GGA-PBEsol run on Y2VIr3 (No. 166) finished: density of states within about 0.4 eV of the Fermi level = 0.605 states/eV per atom
GGA-PBEsol run on AgCuZn2 (No. 119), point defect Cu_Zn^{×} (site 1 of 2), 36-atom supercell finished: density of states within about 0.4 eV of the Fermi level = 0.244 states/eV per atom
HSE run on NiSi2 (Fm-3m), Rh substituting for Si, 1 in 32 finished: density of states within about 0.4 eV of the Fermi level = 0.188 states/eV per atom
GGA-PBEsol run on Mg2Ta2Ir3 (R-3m), Ag substituting for Ir (11-fold site), 1 in 12 finished: density of states within about 0.4 eV of the Fermi level = 0.426 states/eV per atom
r2SCAN+D3(BJ) run on SrTcO3 (Imma) finished: density of states within about 0.4 eV of the Fermi level = 0.637 states/eV per atom
HSE run on NbAu2 (No. 191), point defect Fe_Au, substituted fraction x = 1/18 finished: density of states within about 0.4 eV of the Fermi level = 0.323 states/eV per atom, spin polarisation near the Fermi level = -27.77 %, largest spin moment on one atom = 3.307 μB
r2SCAN+rVV10 run on Rh2PtNi (No. 123), point defect Pd_Ni, substituted fraction x = 1/8 finished: density of states within about 0.4 eV of the Fermi level = 1.150 states/eV per atom, spin polarisation near the Fermi level = -31.17 %, net spin moment of the cell = 17.71 μB, largest spin moment on one atom = 1.056 μB
r2SCAN+SOC run on TaMo3 (No. 123), point defect Ta_Mo^{×} (site 2 of 4), 32-atom supercell finished: density of states within about 0.4 eV of the Fermi level = 0.477 states/eV per atom
GGA-PBEsol run on AlB2-type scandium diboride (No. 191), point defect Ga_B, substituted fraction x = 1/16 finished: density of states within about 0.4 eV of the Fermi level = 0.313 states/eV per atom
GGA-PBEsol run on SrPdRuGe2 (No. 119), point defect Vac_Ge^{×}, 25-atom supercell finished: density of states within about 0.4 eV of the Fermi level = 0.486 states/eV per atom
r2SCAN+SOC run on La2Rh3CuGa4 (No. 115) finished: density of states within about 0.4 eV of the Fermi level = 0.681 states/eV per atom
r²SCAN run on Ru2CoNiAl4 (No. 123), point defect Mn_Ru (site 1 of 2), substituted fraction x = 1/8 finished: density of states within about 0.4 eV of the Fermi level = 0.275 states/eV per atom, spin polarisation near the Fermi level = -10.83 %, net spin moment of the cell = 2.335 μB, largest spin moment on one atom = 2.867 μB
HSE run on NbRuPt2 (No. 123), point defect Cu_Pt, 12.5% Cu doping finished: density of states within about 0.4 eV of the Fermi level = 0.366 states/eV per atom
GGA-PBEsol run on Mo5B3 (Fmmm), Ga substituting for B (10-fold site), 1 in 12 finished: density of states within about 0.4 eV of the Fermi level = 0.527 states/eV per atom
r2SCAN+SOC run on HfNb4C3 (No. 194), point defect N_C (site 2 of 2), 5.56% N doping finished: density of states within about 0.4 eV of the Fermi level = 0.544 states/eV per atom
HSE run on CaLa2SnN (No. 123), point defect Vac_Sn^{×}, 30-atom supercell finished: density of states within about 0.4 eV of the Fermi level = 0.481 states/eV per atom
GGA-PBEsol run on MgTiCu4 (No. 123), point defect Vac_Cu^{×} (14-fold site), 24-atom supercell finished: density of states within about 0.4 eV of the Fermi level = 0.599 states/eV per atom, spin polarisation near the Fermi level = 6.55 %, largest spin moment on one atom = 0.315 μB
HSE run on L12 PtCu3, point defect Re_Cu, substituted fraction x = 1/24 finished: density of states within about 0.4 eV of the Fermi level = 0.245 states/eV per atom
HSE12s run on La2Cu3PtGe4 (No. 115), point defect Vac_La^{×}, 30-atom supercell finished: density of states within about 0.4 eV of the Fermi level = 0.391 states/eV per atom
r²SCAN run on Mg5Ta3N8 (R-3m), neutral Mg vacancy (site 1 of 3), 32-atom cell finished: density of states within about 0.4 eV of the Fermi level = 0.014 states/eV per atom
DFT-LDA run on Nb3MoCo3 (No. 183) finished: density of states within about 0.4 eV of the Fermi level = 1.020 states/eV per atom
r²SCAN run on Cu2Cr3AsS8 (R-3m), neutral H interstitial, 28-atom cell finished: density of states within about 0.4 eV of the Fermi level = 0.285 states/eV per atom, spin polarisation near the Fermi level = 31.81 %, net spin moment of the cell = 15.97 μB, largest spin moment on one atom = 2.788 μB
r2SCAN+rVV10 run on TaTi2Fe (No. 40) finished: density of states within about 0.4 eV of the Fermi level = 1.008 states/eV per atom
GGA-PBEsol run on Cs4TlBi3 (No. 25), point defect Vac_Bi^{×} (site 2 of 3), 32-atom supercell finished: density of states within about 0.4 eV of the Fermi level = 0.500 states/eV per atom